First-principles data

r2SCAN shifted to the HSE06 gap run on chalcopyrite ZnGeP2 in I-42d, tetragonal finished: refractive index perpendicular to the c axis at 589 nm = 3.59, refractive index n in the crystallographic c direction at λ = 589 nm = 3.64; vs measured: refractive index = 3.1666 (single crystal, at 1600 nm, in the basal plane), refractive index = 3.2954 (at 1000 nm, along c)